DFT results

crystal & space group & system & experiment & theory & surface energy [J m-2] \\
\hline
4H-Ag & P6$_{3}$/mmc, No. 194 & (0001) facet, thickness t = 11.7 Å & Ag (Fm-3m): mean surface energy = 1.12 J/m² (solid at melting point) & PBEsol & 1.02 \\